Calculated properties

| compound | symmetry | method | remark | ΔE_f [eV/atom] |
|---|---|---|---|---|
| Hf2GeSiO8 | P2/m | MS1 | doubtful: it includes the strain energy of another functional's geometry | -2.81 |
| Fe3Pd | Immm, orthorhombic | revTPSS | - | 0.05 |
| ordered CuIn0.5Ga0.5O2 | R-3m, rhombohedral | SevenNet-l3i5 (machine-learned potential) | - | -1.20 |
| Cr3Al2B2 | Cmmm | DFT (r2SCAN) | not the ground state | -0.30 |
| Ge2Na2Se5 | P21/c, monoclinic | hybrid DFT (HSE06) | - | -0.67 |
| C10H4Br2N4S4 | P21/c, monoclinic | TM | doubtful: it includes the strain energy of another functional's geometry | 0.16 |
| BeMnS2 | I-42d, tetragonal | SevenNet-0 (machine-learned potential) | - | -0.79 |
| NbSnTi2 | P42/mmc, tetragonal | r²SCAN+rVV10 | - | -0.31 |
| ordered Sn0.2Ge0.8O | C2/m, monoclinic | SevenNet-l3i5 (machine-learned potential) | doubtful: it relaxed to a cell whose proportions differ from the given one's by over 8% | -1.02 |
| OSc3 | P6322, hexagonal | DFT (r2SCAN) | - | -1.59 |
| Ag3SSe3V | R3m, rhombohedral | BLYP | doubtful: it includes the strain energy of another functional's geometry | -0.41 |
| HfNaNbO6Sr | P42/mmc, tetragonal | MACE-MPA-0 (machine-learned potential) | - | -3.04 |